DFT results

bare W(110), full inhibitor layer of aniline (bound by aniline → C6H6N* + ½ H2), 1.48 nm² cell, 2.0 molecules per nm²; rev-vdW-DF2//r2SCAN+rVV10 (remark: r2SCAN+rVV10 missed its lab check on layers' densities and losses; the full layer's count is a toss-up); total reaction energy of the layer divided by its number of molecules -2.60 eV; ΔE<sub>r</sub> of re-attaching the weakest-held molecule -2.50 eV
amorphous SiO<sub>2</sub> surface bearing 4.1 OH groups per nm², full inhibitor layer of methoxytrimethylsilane (bound by SiMe3(OMe) + H* → SiC3H9* + CH4O), surface cell area 1.45 nm², 2.8 molecules nm⁻²; HSE06-D3(BJ)//r2SCAN+rVV10 (remark: r2SCAN+rVV10 missed its lab check on layers' densities and losses; one patch of a glass that a learned potential made; the slab has a lower form; this layer may not form); total reaction energy of the layer divided by its number of molecules -0.44 eV; ΔE<sub>r</sub> of re-attaching the weakest-held molecule -0.18 eV
amorphous Ta<sub>2</sub>O<sub>5</sub> surface bearing 4.7 OH groups per nm², full inhibitor layer of acetic acid (bound by AcOH + OH* → C2H3O2* + H2O), surface cell area 1.27 nm², 3.9 molecules nm⁻²; ωB97M-V//r2SCAN+rVV10 (remark: r2SCAN+rVV10 missed its lab check on layers' densities and losses; one patch of a glass that a learned potential made; the slab has a lower form); total reaction energy of the layer divided by its number of molecules -0.28 eV; ΔE<sub>r</sub> of re-attaching the weakest-held molecule -0.12 eV
amorphous Si3N4 with 4.3 NH2 and 4.3 NH per nm², full inhibitor layer of phenol (bound by phenol → C6H5O* + H*, opening a bond of the surface), 1.16 nm² cell, 1.7 molecules per nm²; rev-vdW-DF2//r2SCAN+rVV10 (remark: r2SCAN+rVV10 missed its lab check on layers' densities and losses; one patch of a glass that a learned potential made; sensitive to the site; the slab has a lower form); total reaction energy of the layer divided by its number of molecules -1.63 eV; ΔE<sub>r</sub> of re-attaching the weakest-held molecule -1.65 eV
bare Mo(110), full inhibitor layer of trimethylamine (bound by NMe3 → C3H8N* + ½ H2), 1.54 nm² cell, 3.3 molecules per nm²; rev-vdW-DF2//r2SCAN+rVV10 (remark: r2SCAN+rVV10 missed its lab check on layers' densities and losses; its electronic state is in doubt); total reaction energy of the layer divided by its number of molecules -0.93 eV; ΔE<sub>r</sub> of re-attaching the weakest-held molecule -0.56 eV
clean Ru(0001), full inhibitor layer of bis(dimethylamino)dimethylsilane (bound by SiMe2(NMe2)2 → SiC6H17N2* + ½ H2), surface cell area 1.57 nm², 1.9 molecules nm⁻²; optB88-vdW//r2SCAN+rVV10 (remark: r2SCAN+rVV10 missed its lab check on layers' densities and losses); total reaction energy of the layer divided by its number of molecules -1.17 eV; ΔE<sub>r</sub> of re-attaching the weakest-held molecule -0.69 eV
amorphous HfO2 with 6.7 OH per nm², full inhibitor layer of trichloro(propyl)silane (bound by Si(nPr)Cl3 + H* → SiC3H7Cl2* + HCl), 1.19 nm² cell, 2.5 molecules per nm²; ωB97M-V//r2SCAN+rVV10 (remark: r2SCAN+rVV10 missed its lab check on layers' densities and losses; one patch of a glass that a learned potential made); total reaction energy of the layer divided by its number of molecules -0.91 eV; ΔE<sub>r</sub> of re-attaching the weakest-held molecule -0.78 eV
amorphous Al<sub>2</sub>O<sub>3</sub> surface bearing 7.2 OH groups per nm², full inhibitor layer of CF3COOH (bound by CF3COOH + OH* → C2O2F3* + H2O), surface cell area 1.11 nm², 3.6 molecules nm⁻²; r2SCAN+rVV10 (remark: this method missed its lab check on layers' densities and losses; one patch of a glass that a learned potential made; the slab has a lower form); total reaction energy of the layer divided by its number of molecules -0.65 eV; ΔE<sub>r</sub> of re-attaching the weakest-held molecule -0.28 eV